{"compound": "Zn and Zr co-doped wurtzite AlN (4.17% and 4.17% of cation sites, respectively)", "system": "zero stress, one Al44Zn2Zr2N48 special quasirandom structure (SQS)", "method": "r²SCAN+rVV10", "N effective coordination number": 3.9, "average first-shell bond length of N [angstrom]": 1.900}
{"compound": "planar-constrained hexagonal h-Al0.67Sc0.33N with 16.7% of the cations replaced by B", "system": "lattice-matched in plane to wurtzite (0001), biaxially strained by 0%, one SQS supercell (Al24Sc16B8N48)", "method": "r²SCAN+rVV10", "N effective coordination number": 2.5, "average first-shell bond length of N [angstrom]": 1.728}